Computed values

Within PET-OMat-S (machine-learned potential), AlMn [Cmcm] (remark: without LO-TO splitting) is found to have a highest optical phonon frequency at Γ of 409 cm-1.
Within DFT-PBEsol, Ru₄GeSi₃ [R3] (external pressure of 4 GPa) (remark: without LO-TO splitting) is found to have a highest optical phonon frequency at Γ of 444 cm-1.
Pt₂Sn₂S₂Te₅Se [Cm] was studied in DFT-PBEsol (remark: without LO-TO splitting), where its highest optical phonon frequency at Γ equals 261 cm-1.
KAsF₄ [C2] (-0.75% (001) biaxial strain) was studied in DFT-PBEsol (remark: without LO-TO splitting), where its highest optical phonon frequency at Γ equals 586 cm-1.
TaPt2 [Cmcm] was studied in DFT-r2SCAN (remark: without LO-TO splitting), where its highest optical phonon frequency at Γ equals 181 cm-1.
Within DFT-PBEsol, δ-Ni₂Al₃ [P-3m1] (-1% [11-20] uniaxial strain) (remark: without LO-TO splitting) is found to have a highest optical phonon frequency at Γ of 384 cm-1.
Within DFT-r2SCAN, AlLuY₂O₆ [R-3] (remark: without LO-TO splitting) is found to have a highest optical phonon frequency at Γ of 697 cm-1.
Within DFT-PBEsol, Ru₃V₃NbTa₂Ti₃ [Cmm2] (remark: without LO-TO splitting) is found to have a highest optical phonon frequency at Γ of 317 cm-1.
SnNi [P6₃/mmc] (+0.75% [0001] uniaxial strain) was studied in DFT-PBEsol (remark: without LO-TO splitting), where its highest optical phonon frequency at Γ equals 256 cm-1.
Ga₃Al₂BP₆ [Pmm2] was studied in PET-MAD-S 1.6 (machine-learned potential) (remark: without LO-TO splitting), where its highest optical phonon frequency at Γ equals 644 cm-1.
Within DFT-PBEsol, SnCdTl₂Te₃Se [Cm] (remark: without LO-TO splitting) is found to have a highest optical phonon frequency at Γ of 126 cm-1.
Within DFT-r2SCAN, Cd₃Mg₃Se₂Te₄ [P3m1] (-1% (0001) biaxial strain) (remark: without LO-TO splitting) is found to have a highest optical phonon frequency at Γ of 306 cm-1.